Calculated properties

crystal; space group; system; method; remark; result
BaHo2PdO5 (barium holmium palladium oxide); P4/mbm, #127; neutral Ho vacancy, Ho-rich; r2SCAN; -; formation energy before relaxation 13.88 eV
Ba-Cu-In compound BaCuIn2; Cmcm, #63; neutral Cu vacancy, Cu-rich; r2SCAN; -; "formation energy before relaxation 0.45 eV; net moment change 0.0 Bohr magnetons"
Ti3Zn3N (titanium zinc nitride); Fd-3m, #227; neutral N vacancy, N-rich; r2SCAN; -; "formation energy before relaxation 4.97 eV; net moment change 0.0 Bohr magnetons"
Zr-Cu compound ZrCu12; I4/mmm, #139; neutral Zr vacancy, Zr-rich; r2SCAN; -; "formation energy before relaxation 2.96 eV; net moment change 0.0 Bohr magnetons"
La-Au-In compound LaAuIn; P-62m, #189; neutral La vacancy, La-rich; r2SCAN; -; formation energy before relaxation 3.27 eV
YPd2Ge2 (yttrium palladium germanide); I4/mmm, #139; neutral Ge vacancy, Ge-rich; r2SCAN; -; "formation energy before relaxation 2.13 eV; net moment change 0.0 Bohr magnetons"
Sr3SeF3; R-3, #148; neutral Sr vacancy, Sr-rich; r2SCAN; -; "formation energy before relaxation 3.33 eV; net moment change 2 Bohr magnetons"
Ga4SnSb2Te; I-42m, #121; neutral Sb vacancy, Sb-rich; r2SCAN+rVV10; ends as Ga on Sb's site beside a vacancy of Ga; formation energy before relaxation 3.79 eV
Pt4B (platinum boride); R-3m, #166; neutral B vacancy, B-rich; r2SCAN; -; "formation energy before relaxation 1.28 eV; net moment change 0.0 Bohr magnetons"
Y-Au-Ga compound Y3Au7Ga4; C2/m, #12; neutral Au vacancy, site 2c at 0 0 0.5, Au-rich; r2SCAN; ends as Ga on Au's site beside a vacancy of Ga; formation energy before relaxation 1.66 eV
ZnAlAsSe; R3m, #160; neutral Se vacancy, Se-rich; r2SCAN; -; "formation energy before relaxation 4.56 eV; net moment change 0.0 Bohr magnetons"
PrAgSn; P63mc; neutral Ag vacancy, Ag-rich; r2SCAN; -; "formation energy before relaxation 1.13 eV; change in total magnetic moment excluding 4f moments 0.0 Bohr magnetons"
Ba2BiInS5 (barium bismuth indium sulfide); Cmc21, #36; neutral S vacancy, site 4a at 0 0.5 0.91, S-rich; r2SCAN+rVV10; -; "formation energy before relaxation 3.16 eV; net moment change 0.0 Bohr magnetons"
Cu8Si; I4/mmm; neutral Cu vacancy, site 8h at 0.34 0.34 0, Cu-rich; r2SCAN; -; "formation energy before relaxation 0.91 eV; net moment change 0.0 Bohr magnetons"
beta-MoB2; R-3m, #166; neutral Mo vacancy, Mo-rich; r2SCAN; -; "formation energy before relaxation 3.23 eV; net moment change 0.0 Bohr magnetons"
Zr9S2 (zirconium sulfide); I41/amd, #141; neutral Zr vacancy, site 16h at 0 0.1 0.3, Zr-rich; r2SCAN; -; "formation energy before relaxation 2.93 eV; net moment change 0.0 Bohr magnetons"